Computed values

r²SCAN+rVV10 gives the reaction O-SnCl* + Sb(SiMe3)3 → O-Sn(Sb(SiMe3)2)* + SiMe3Cl (ligand swap with a co-reactant; following O-H* + SnCl2 → O-SnCl* + HCl; the grafted Sn is bonded to one O and one OH of the surface) on α-cristobalite SiO2(101) with single silanols (one OH per surface Si) at 4.9 per nm² (1.63 nm² supercell) a d_Sn-Sb (new bond, final state) of 2.84 Å.